orthorhombic CsCaHfF₇ (Cmcm, #63) / r²SCAN / energy separation between the two highest valence bands: 0.00 eV
monoclinic Ca₃SnSi₂O₉ (P2₁/c, #14) / r²SCAN / energy separation between the two highest valence bands: 0.00 eV